Simulation summary

[r²SCAN-D4//PBE0-D3(BJ)] gas-phase reaction IrCp(CO)(py) → IrCp(CO) + pyridine, py: pyridine (remark: not checked against measurements; a ground state's spin is unsure): DH_298 (bond dissociation enthalpy) = 175.1 kJ/mol
[RPBE//rev-vdW-DF2] Al(C2H5)Cl2* dissociation to AlCl2* + C2H5* on RuAl(100)-Al: intrinsic activation energy of the surface step, from the adsorbed reactant = 1.10 eV, transition-state energy referenced to the vapor-phase reactant = -0.20 eV
[r2SCAN] substitutional N at the O site in a-InGaZnO with In:Ga:Zn = 1:4:1, at the position of a host O atom formerly bound to Ga (1.81 Å), Ga (1.93 Å) and Ga (1.94 Å) (remark: a learned potential made the glass; not checked against measurements, and a related check on crystals missed; a single hole may be bound too weakly; one site in one model): trap depth E_c − E_t (+1/0) = 1.03 eV, trap level E_t − E_v (+1/0) = 1.05 eV
[PBEsol ΔSCF on r²SCAN geometries] diamond-cubic Ge (space group Fd-3m), substitutional oxygen atom (OGe), at the measured lattice, charge 0, atom: O with 2 Ge at 1.85 Å, part of the defect (remark: such values missed their lab check; one k-point can split like atoms by about 0.3 eV): O 1s binding energy minus that of interstitial oxygen in charge state 0 = 0.02 eV
[PBEsol] LaPt (space group Cmcm), r2SCAN structure, axes a < c < b: ⟨v_F⟩ = 6.23 ×10⁵ m/s
[r²SCAN on HSE06 geometries] Si2N2O (space group Cmc21), N on O's site, charge +1, spin 1, about Cs symmetry, nucleus: N with 3 Si at 1.69 to 1.74 Å, 2.79 Å from the atom with the most spin, mean of 2 alike (remark: HSE06, which gave the structure, may spread the hole too far; in a test radical the isotropic part was over 25% off the all-electron value): ¹⁴N isotropic hyperfine coupling constant = 1.21 MHz, axial part b of the ¹⁴N hyperfine interaction (A∥ = a_iso + 2b) = 1.83 MHz
[r2SCAN] substitutional Cl at the O site in a-InGaZnO with In:Ga:Zn = 1:1:2, O site, first shell in the undefected cell: 2 Zn at 1.97, 2.07 Å + 2 In at 2.13, 2.29 Å (remark: a learned potential made the glass; not checked against measurements; one site in one model): energy change on filling the oxygen vacancy from ½Cl2 (charge 0 before and +1 after, Fermi level at the conduction band edge, negative if favourable) = -2.30 eV, energy change on filling the oxygen vacancy from ½Cl2 (charge +2 before and +1 after, Fermi level at the conduction band edge, negative if favourable) = -2.69 eV
[optB88-vdW//rev-vdW-DF2] AlH(CH3)Cl adsorbed on Al/Sc-terminated Al3Sc(111) (remark: the same calculation in rev-vdW-DF2 missed its lab check; some starts fell apart, so it may be short-lived): surface binding energy of the adsorbate, E_b (negative if bound) = -1.71 eV, E_form using solid Al and CH4, HCl and H2 gases as references = -1.95 eV
[r²SCAN + SOC + Boltzmann transport with a constant relaxation time] CaPtSn (space group Pnma), relaxed using the r2SCAN functional, b the shortest axis and c the longest (remark: the same calculation in r2SCAN missed its lab check on Hall coefficients for a constant mean free path; the mean Hall coefficient's sign depends on the scattering that is assumed): ordinary R_H at 295 K (H ∥ a, low-field limit, negative if electron-like) = 4.79 ×10⁻¹⁰ m³/C, ordinary Hall coefficient R_0 at 295 K in a weak field parallel to b (negative for electron-like carriers) = -4.05 ×10⁻¹⁰ m³/C, low-field ordinary Hall coefficient R_H at 295 K for B ∥ c = -1.29 ×10⁻¹⁰ m³/C, direction-averaged ordinary low-field Hall coefficient R_H at 295 K (negative for electrons) = -0.181 ×10⁻¹⁰ m³/C
[PBE0-D3(BJ)] the gas-phase reaction MoCl2(NH2)3 → MoCl2(NH2)2 + NH2 (remark: not checked against measurements): DH_298 (bond dissociation enthalpy) = 261.3 kJ/mol, entropy change of the reaction at 298 K and 1 bar = 189 J/(mol K)
[transition-state theory on ωB97M-V//r²SCAN+rVV10] a-Al2O3 with a surface OH coverage of 7.2 per nm², reaction Mo(CO)6 → Mo(CO)5* + CO at a full inhibitor layer of benzotriazole (bound by benzotriazole + OH* → C6H4N3* + H2O; 3.6 per nm²), less one molecule per cell,, A = 1.11 nm², P = 10 Pa (remark: not checked against measurements; one patch of a glass that a learned potential made; the slab has a lower form; with estimated vibrations): log10 of the site-normalized net reaction rate in s⁻¹ at 150 °C, with competing channels neglected = -7.2, log10 of the site-normalized net reaction rate in s⁻¹ at 250 °C, with competing channels neglected = -5.9, log10 of the site-normalized net reaction rate in s⁻¹ at 350 °C, with competing channels neglected = -5.1
[ωB97M-V//ωB97X-D3(BJ)] silylation channel of the gas-phase Ir(CH2CHCH2)(CO)3 + SiH4 reaction leading to Ir(SiH3)(CO)3 + CH3CHCH2 (remark: not checked against measurements): heat of reaction ΔH at 298 K = -23.8 kJ/mol, free enthalpy of reaction Δ_rG at 100 °C and 1 bar = -45.0 kJ/mol, free enthalpy of reaction Δ_rG at 200 °C and 1 bar = -50.4 kJ/mol, free enthalpy of reaction Δ_rG at 300 °C and 1 bar = -55.7 kJ/mol, free enthalpy of reaction Δ_rG at 400 °C and 1 bar = -60.9 kJ/mol
[HSE06] C (space group Fd-3m), interstitial argon (Ar(i)), atoms exchanged with reservoirs of the pure elements (remark: a lower state may be missing; not checked against measurements): defect formation energy E^f for a mid-gap Fermi level = 27.53 eV, most stable charge state with the Fermi level at midgap = 0.00 e, defect formation energy at the valence band maximum (q = +2) = 25.27 eV, defect formation energy at the valence band maximum (q = +1) = 26.16 eV, defect formation energy at the valence band maximum (q = 0) = 27.53 eV
[HISS] interstitial hydrogen in low-density amorphous InGaZnO4 (5.24 g/cm³), realization no. 1 of the 168-atom cell (remark: a learned potential made the glass; not checked against measurements): (+1/-1) transition level below the conduction band minimum (most stable site for each charge state, hydride only for charge -1) = 0.00 eV, energy separation E_C − E_T for the +1/-1 transition between the lowest-energy sites of the two charge states = 0.32 eV
[r²SCAN on r²SCAN+rVV10 geometries] bare W(110), surface W atom (bonded to 2 H and 10 W, and to S of the adsorbate; 0.1 Å above the adsorbate-free surface's top heavy atom) beside reacted H2S (split into S (on W) and 2 × H (on W)), coverage 0.88 per nm² (remark: other products may be lower): W Bader charge (ground state) = 0.45 e, Bader charge on W in the core-hole state, including the charge of the hole = -0.12 e
[RPBE] Σ5 (210)[001] symmetric tilt grain boundary in CsCl-type RhAl (remark: not checked against measurements): W_sep = 2.46 J/m²
[B2GP-PLYP-D3(BJ)//ωB97X-D3(BJ)] gas-phase ion-pair formation e⁻ + La(SMe)3 → La(SMe)2⁺ + SMe⁻ + e⁻ (remark: not checked against measurements): thermochemical reaction threshold ΔE(0 K) = 7.41 eV
[ωB97M-V/SMD//B3LYP-D4] HCl-mediated Ge–O cleavage of Ge(OH)3-OSi(OH)3 in water (cluster model for the oxide of SiGe), with 3 extra water molecules treated explicitly, 1 mol L⁻¹ preassembled etchant, via an associative pathway (remark: this method missed its lab check): complexation free energy at 25 °C (reactant complex minus separated reactants) = 3.5 kJ/mol, activation free energy from the separated reactants to the first transition state (Ge–Cl bond formation) at 25 °C = 12.4 kJ/mol, Gibbs free energy of the first intermediate (adduct) relative to the separated reactants at 25 °C = 10.0 kJ/mol, Gibbs free energy of the second transition state (H transfer) relative to the separated reactants at 25 °C = 17.9 kJ/mol, relative Gibbs energy of the adduct INT2 (25 °C, separated reactants as zero) = 16.7 kJ/mol, G_rel of the 3rd TS (Ge-O bond-breaking step, T = 25 °C, zero at isolated reactants) = 23.4 kJ/mol
[ωB97M-V//ωB97X-D3(BJ)] gas-phase dissociation Sc(MeCp)3 → Sc(MeCp)2 + MeCp (remark: not checked against measurements): ΔE_diss(0 K) = 3.00 eV
[HSE06 on r²SCAN+rVV10 geometries] HfO2:Zr in the polar orthorhombic phase at 50% cation substitution, the dopants filling adjacent (010) cation planes in turn, Hf16Zr16O64 supercell, zero stress: theoretical energy band gap (counting any defect levels) = 5.80 eV
[r2SCAN] DB_Ge (Ge2O back-bond configuration) with added F near the SiO2/Ge(001) interface, located in Ge, interface 1 at a distance of 0.6 Å (remark: one site in one model; the site was built around H, so may be tight; a lower structure may be missing; not checked against measurements): dissociation energy for release of a free F atom, defect charge q = 0 in both initial and final states = 5.05 eV, binding energy relative to an isolated F atom with the Fermi level at the Ge valence band maximum (positive = bound) = 4.86 eV, E_bind (isolated F atom reference, E_F = E_V + E_g/2 of Ge, > 0 if bound) = 4.73 eV, binding energy referenced to a single F atom in vacuum (n-type limit with E_F at the Ge CBM, positive for exothermic binding) = 4.59 eV
[HSE06] interstitial H near the interface of amorphous Al2O3 on β-Ga2O3(-201), 0.0 Å into the β-Ga2O3 from interface 2, bonded to 1 O at charge +1, bonded to 1 Ga at charge -1 (remark: one site in one model; a metastable level; the H stays a proton, with its electrons on the stack's own atoms; its depth differs with its charge; this method missed its lab check; includes rebonding): vertical level above valence band of β-Ga2O3 (charge -1 to 0) = 0.79 eV, lattice relaxation energy following the vertical -1 → 0 transition = 2.16 eV, configuration coordinate displacement ΔQ for the 0/-1 transition = 4.9 amu^½ Å
[a collision-limit estimate on PBE0-D3(BJ)] gas-phase reaction GeMeCl3 → GeCl3 + Me (remark: not checked against measurements): upper limit of log10 k∞ (k∞ in s⁻¹) at 200 °C = -16.7, upper limit of log10 k∞ (k∞ in s⁻¹) at 300 °C = -10.6, upper limit of log10 k∞ (k∞ in s⁻¹) at 400 °C = -6.3
[HSE06 on r²SCAN geometries] amorphous Ga2O3 (a-Ga2O3), O atom (bonded to 3 Ga at 1.85 to 2.17 Å), non-defective cell, melt-quench realization 4 (remark: such values missed their lab check; a learned potential made the glass): nuclear quadrupole coupling constant C_Q of ¹⁷O = 5.79 MHz